Computed values

According to PBEsol, CdGeK2O4(100) surface in No. 82 (14.7 Å film) has a specific surface energy of 0.50 J/m².
At the BEEF-vdW level, the (100) surface of Zr8Au in I4/mmm (4.8 Å film) (remark: doubtful: it includes the strain energy of another functional's geometry) shows a specific surface energy of 1.85 J/m².
According to MS-PBEl, the (100) face of indium gallium aluminum phosphide InGa2Al3P6 in No. 5 (17.6 Å film) (remark: doubtful: it includes the strain energy of another functional's geometry) has a specific surface energy of 0.82 J/m².
At the r²SCAN level, the (10-10) face of Zr3Co2PtAl3 intermetallic in No. 189 (18.0 Å film) shows a specific surface energy of 2.27 J/m².
At the LDA level, the (110) face of ScTiNi2 intermetallic in No. 123 (4.3 Å film) (remark: doubtful: it includes the strain energy of another functional's geometry) shows a specific surface energy of 1.69 J/m².
At the PBEsol level, double perovskite CoLa2O6Pt(010) surface (11.6 Å film) shows a specific surface energy of 1.05 J/m².
At the SevenNet-l3i5 (machine-learned potential) level, the (110) face of Mg2Pd2In3 intermetallic in No. 12 (7.8 Å film) (remark: doubtful: the cells may differ in a second way, such as a distortion that only some of them made, so their differences needn't come from the stated change) shows a specific surface energy of 0.46 J/m².
According to EAM (force field), the (001) face of Cu2Al intermetallic in No. 63 (4.2 Å film) has a specific surface energy of 1.18 J/m².